tetragonal intermetallic CaMgGa3(100) slab (I-4m2), 6.3 Å film | AM05 (remark: doubtful: the cells may differ in a second way, such as a distortion that only some of them made, so their differences needn't come from the stated change) | density of states within about 0.2 eV of the Fermi level 0.675 states/eV per atom
tetragonal intermetallic MoCu(110) slab (P4/mmm), 3.6 Å film | HISS | density of states within about 0.2 eV of the Fermi level 0.362 states/eV per atom
rhombohedral intermetallic Fe6Co(11-20) slab (R-3), 10.5 Å film | DFT-r2SCAN | density of states within about 0.2 eV of the Fermi level 0.598 states/eV per atom | spin polarisation near the Fermi level -57.14 % | largest spin moment on one atom 2.980 μB
intermetallic Ca2In2Bi3, (001) surface slab, about 10 Å thick ({0001} on the underlying hexagonal axes) | DFT-PBEsol | density of states within about 0.2 eV of the Fermi level 0.471 states/eV per atom
tetragonal intermetallic BaZn2Bi2(100) slab (I4/mmm), 5.0 Å film | SOGGA | density of states within about 0.2 eV of the Fermi level 0.647 states/eV per atom
rhombohedral platinum telluride Pt3Te8(0001) slab (R-3), 7.2 Å film | DFT-HSE06 | density of states within about 0.2 eV of the Fermi level 0.319 states/eV per atom
rhombohedral intermetallic YSc2Pd4In (R-3m) | r2SCAN+D3(BJ) | density of states within about 0.2 eV of the Fermi level 0.510 states/eV per atom
monoclinic intermetallic Fe2Ir(110) slab (C2/m), 5.3 Å film | DFT-r2SCAN | density of states within about 0.2 eV of the Fermi level 0.710 states/eV per atom | spin polarisation near the Fermi level -44.98 % | largest spin moment on one atom 3.285 μB
trigonal intermetallic Ru3CuAl2(10-10) slab (P-3m1), 14.5 Å film | r2SCAN+D3(BJ)-ATM | density of states within about 0.2 eV of the Fermi level 0.830 states/eV per atom
tetragonal intermetallic Y5PtZn4(110) slab (P4/mmm), 10.0 Å film | r2SCAN+SOC | density of states within about 0.2 eV of the Fermi level 0.845 states/eV per atom
orthorhombic intermetallic MgZr3(100) slab (Pmmn), 10.3 Å film | DFT (LDA) | density of states within about 0.2 eV of the Fermi level 1.051 states/eV per atom
cubic cobalt selenide Co5Se8(001) slab (F-43m), 4.8 Å film | r2SCAN+rVV10 | density of states within about 0.2 eV of the Fermi level 0.693 states/eV per atom
hexagonal Hf4SnC2Se(11-20) slab (P-6m2), 5.0 Å film | DFT-PBEsol | density of states within about 0.2 eV of the Fermi level 0.653 states/eV per atom
tetragonal cerium nickel germanide CeNi2Ge2 (I4/mmm) | v2-sregTM | density of states within about 0.2 eV of the Fermi level 1.201 states/eV per atom | spin polarisation near the Fermi level 30.80 % | largest spin moment on one atom 0.557 μB
W5Mo4 (I4/mmm), (101) surface, 11.9 Å film | HSEsol | density of states within about 0.2 eV of the Fermi level 0.586 states/eV per atom
lanthanum scandium phosphide LaScP2, (11-20) surface slab, about 12 Å thick (on the ordered crystal's own axes) | vdW-DF3-opt1 | density of states within about 0.2 eV of the Fermi level 0.272 states/eV per atom